Computed values

Compound & Symmetry & System & Theory & Remark & Result \\
\hline
monoclinic Co1 Fe1 Si2 & P21, No. 4 & (2 0 -1)-oriented surface & DFT (r2SCAN) & - & vacuum work function 4.90 eV \\
CdIn2Zr2S8 & Imm2 & (110) surface & DFT (r2SCAN) & - & IP 6.60 eV \\
Sm3Au3Sb4 & I-43d & - & hybrid DFT (HSE06) & 4f levels left out & calculated minimum direct band gap 1.09 eV \\
tetragonal Cu1 La2 N2 & I4/mmm, No. 139 & - & DFT (r2SCAN) & - & total magnetic moment per atom 0.00 μ_B/atom \\
hexagonal Ga1 Ge1 Te1 & P63mc, No. 186 & - & r²SCAN+D4 & - & interlayer slip barrier per unit area 1.21 meV/Å²; sliding energy barrier (higher value if there are two interlayer gaps) 1.21 meV/Å² \\
tetragonal Fe5 Sb2 Si1 & I4/mcm, No. 140 & - & DFT (r2SCAN) & - & mean atomic volume 14.1 Å³ per atom \\
monoclinic Al8 Fe3 & C2/c, No. 15 & - & DFT (r2SCAN) & - & formation energy -0.22 eV atom⁻¹ \\
monoclinic Ca1 Ga1 N3 Si1 & Cc, No. 9 & - & DFT (r2SCAN) & - & formation energy -1.18 eV atom⁻¹ \\
Zr6Al2N & Fm-3m & - & DFT (r2SCAN) & - & shear modulus μ 26 GPa; Young's modulus 73 GPa \\
tetragonal Ba3 Hf2 O7 & I4/mmm, No. 139 & - & r²SCAN+rVV10 & - & formation energy -3.59 eV atom⁻¹ \\
triclinic Cd1 Na3 O5 Sb1 & P-1, No. 2 & element: Na & DFT (r2SCAN) & - & Eb of the most loosely bound Na atom 4.10 eV; potential vs. Na metal for removing the least tightly bound Na atom 4.10 V; V(pristine) − V(with one vacancy) for the most weakly bound Na atom -0.6 Å³; net magnetic moment of the cell with one Na atom removed relative to the pristine cell 1 Bohr magnetons; initial Na extraction voltage 4.10 V \\
orthorhombic Be1 N2 Si1 & Pmc21, No. 26 & - & DFT (r2SCAN) & - & r2SCAN electronic dielectric constant 4.27 \\